Calculated properties

Bi₂K in No. 227 by DFT-r2SCAN (remark: doubtful) → density of states within about 0.2 eV of the Fermi energy 0.627 states/eV per atom
LaB₆ in No. 221 by RPBE+D3 (remark: without LO-TO splitting) → highest optical phonon frequency at Γ 1273 cm^-1; vs measured: highest zone-centre phonon = 1262 cm⁻¹ (single crystal, A1g mode, highest of the Raman-active modes, Raman scattering)
ZrHfO₄ in No. 59 by SevenNet-l3i5+D3(BJ) (machine-learned potential) → E_f -3.48 eV atom⁻¹
Sn₂Pb₃Se₂Te₃ in No. 107, pressure: 6 GPa by DFT-PBE → calculated bandgap 0.00 eV